crystal & space group & case & theory & quadrupole coupling eQVzz/h of ²⁵Mg [MHz] & field-gradient asymmetry η & net spin on the atom (in its Voronoi cell) [electrons] & net s spin on the atom (in its PAW sphere) [electrons] & net p spin on the atom (in its PAW sphere) [electrons] & net d spin on the atom (in its PAW sphere) [electrons] \\
\hline
MgO & Fm-3m & Al on Mg's site next to Sc on Mg's site, charge +1, spin 1/2, about C2v symmetry, nucleus: Mg with 6 O at 2.08 to 2.35 Å, 2.99 Å from the atom with the most spin, mean of 2 alike & HSE06 & 5.77 & 0.35 & 0.024 & 0.002 & 0.002 & 0.002 \\